{"compound": "ScGeNbO₆", "space_group": "P4₂nm", "method": "r²SCAN", "net magnetization [μB per atom]": 0.00}
{"compound": "ReGaI₆", "space_group": "P2₁/m", "method": "r²SCAN+rVV10", "net magnetization [μB per atom]": 0.00}
{"compound": "Al₂MgSi₂", "space_group": "P4₂/nmc", "method": "r²SCAN", "net magnetization [μB per atom]": 0.00}
{"compound": "SnCr₃La", "space_group": "P2₁/m", "method": "r²SCAN", "net magnetization [μB per atom]": 0.00}